{"formula": "amorphous Hf2Si2O5N2", "case": "reaction Si-O + HCl → Si-Cl + H-O of one molecule with one Si-O bond, at one 1.67 Å bond picked as typical, with the attacked Si bonded to 2 O and 2 N, and the leaving O to 2 Si at an angle of 129° to the bond", "xc": "r²SCAN+rVV10", "remark": "not checked against measurements; a learned potential made the glass; other bonds change too; the search is unsure in glasses with a metal", "energy of the molecule beside the bond before it reacts (relative to the free gas and the empty glass) [eV]": 1.47}
{"formula": "amorphous SiO2 with one OH group to six Si (modelled as Si36O75H6)", "case": "reaction Si-O + H2S → Si-SH + H-O of one molecule with one Si-O bond, at one 1.61 Å bond picked as typical, with the attacked Si bonded to 4 O, and the leaving O to 2 Si at an angle of 156° to the bond", "xc": "r²SCAN on r²SCAN+rVV10 geometries", "remark": "not checked against measurements; the glass is a bond-switching model", "energy of the molecule beside the bond before it reacts (relative to the free gas and the empty glass) [eV]": 0.13}
{"formula": "hydrogenated amorphous silicon-carbon alloy (a-SiC:H) with 42 at.% H (model composition Si40C44H60)", "case": "reaction Si-C + CH3OH → Si-OCH3 + H-C of one molecule with one Si-C bond, at one 1.91 Å bond picked for a low transition state, with the attacked Si bonded to 1 H and 3 C, and the leaving C to 1 H and 3 Si at angles of 101°, 103° and 131° to the bond", "xc": "PBE0-D3(BJ) on r²SCAN+rVV10 geometries", "remark": "not checked against measurements; the glass is a bond-switching model", "energy of the molecule beside the bond before it reacts (relative to the free gas and the empty glass) [eV]": 0.20}
{"formula": "a-CaMgSi2O6", "case": "reaction Si-O + HF → Si-F + H-O of one molecule with one Si-O bond, at one 1.6 Å bond picked for a low transition state, with the attacked Si bonded to 4 O, and the leaving O to 1 Si and 2 Ca at angles of 94° and 134° to the bond", "xc": "r²SCAN+rVV10", "remark": "not checked against measurements; a learned potential made the glass; other bonds change too; the search is unsure in glasses with a metal", "energy of the molecule beside the bond before it reacts (relative to the free gas and the empty glass) [eV]": -0.99}
{"formula": "amorphous hydrogenated silicon-rich nitride (SiN:H) with 13 atomic percent hydrogen (simulation cell Si52N56H16)", "case": "reaction Si-Si + HCl → Si-Cl + H-Si of one molecule with one Si-Si bond, at one 2.28 Å bond picked as typical, with the attacked Si bonded to 2 N and 2 Si, and the leaving Si to 2 N and 2 Si at angles of 86°, 102° and 119° to the bond", "xc": "rev-vdW-DF2 on r²SCAN+rVV10 geometries", "remark": "not checked against measurements; the glass is a bond-switching model", "energy of the molecule beside the bond before it reacts (relative to the free gas and the empty glass) [eV]": 0.21}
{"formula": "normal-density amorphous SiO2 generated by bond switching", "case": "reaction Si-O + H2 → Si-H + H-O of one molecule with one Si-O bond, at one 1.64 Å bond picked for a low transition state, with the attacked Si bonded to 4 O, and the leaving O to 2 Si at an angle of 129° to the bond", "xc": "rev-vdW-DF2 on r²SCAN+rVV10 geometries", "remark": "not checked against measurements; the glass is a bond-switching model", "energy of the molecule beside the bond before it reacts (relative to the free gas and the empty glass) [eV]": -0.09}
{"formula": "a-As2Se3", "case": "reaction Se-Se + HF → Se-F + H-Se of one molecule with one Se-Se bond, at one 2.37 Å bond picked as typical, with the attacked Se bonded to 1 Se and 1 As, and the leaving Se to 1 Se and 1 As at an angle of 90° to the bond", "xc": "rev-vdW-DF2 on r²SCAN+rVV10 geometries", "remark": "not checked against measurements; a learned potential made the glass", "energy of the molecule beside the bond before it reacts (relative to the free gas and the empty glass) [eV]": -0.31}
{"formula": "a-GeSe", "case": "reaction Ge-Se + HCl → Ge-Cl + H-Se of one molecule with one Ge-Se bond, at one 2.43 Å bond picked as typical, with the attacked Ge bonded to 2 Se and 1 Ge, and the leaving Se to 2 Ge at an angle of 104° to the bond", "xc": "PBE0-D3(BJ) on r²SCAN+rVV10 geometries", "remark": "not checked against measurements; a learned potential made the glass", "energy of the molecule beside the bond before it reacts (relative to the free gas and the empty glass) [eV]": 0.25}
{"formula": "a-WO3", "case": "reaction W-O + HBr → W-Br + H-O of one molecule with one W-O bond, at one 1.7 Å bond picked for a low transition state, with the attacked W bonded to 5 O, and the leaving O to 1 W", "xc": "rev-vdW-DF2 on r²SCAN+rVV10 geometries", "remark": "not checked against measurements; a learned potential made the glass; its cells are open ones, with large voids; the search is unsure in glasses with a metal", "energy of the molecule beside the bond before it reacts (relative to the free gas and the empty glass) [eV]": -0.40}
{"formula": "amorphous Si28B6P4O75 (BPSG, 3 B : 2 P : 14 Si)", "case": "reaction P=O + H2 → P(H)-OH of one molecule with one P=O bond, at one 1.45 Å bond picked as typical, with the attacked P bonded to O at 1.45, O at 1.56, O at 1.56 and O at 1.58 Å, and the double bond's O to 1 P", "xc": "r²SCAN on r²SCAN+rVV10 geometries", "remark": "not checked against measurements; the glass is a bond-switching model", "energy of the molecule beside the bond before it reacts (relative to the free gas and the empty glass) [eV]": 0.37}
{"formula": "a-GeSe2", "case": "reaction Ge-Se + H2S → Ge-SH + H-Se of one molecule with one Ge-Se bond, at one 2.39 Å bond picked as typical, with the attacked Ge bonded to 4 Se, and the leaving Se to 2 Ge at an angle of 80° to the bond", "xc": "PBE0-D3(BJ) on r²SCAN+rVV10 geometries", "remark": "not checked against measurements; a learned potential made the glass", "energy of the molecule beside the bond before it reacts (relative to the free gas and the empty glass) [eV]": 0.20}
{"formula": "amorphous SiBCN network in which 8% of the atoms are hydrogen (simulation cell Si28B24N54C8H10)", "case": "reaction Si-C + CH3OH → Si-OCH3 + H-C of one molecule with one Si-C bond, at one 1.93 Å bond picked for a low transition state, with the attacked Si bonded to 3 N and 1 C, and the leaving C to 2 B and 2 Si at angles of 95°, 112° and 129° to the bond", "xc": "r²SCAN+rVV10", "remark": "not checked against measurements; the glass is a bond-switching model; this glass's gap and easiest reactions may be those of defects", "energy of the molecule beside the bond before it reacts (relative to the free gas and the empty glass) [eV]": -0.36}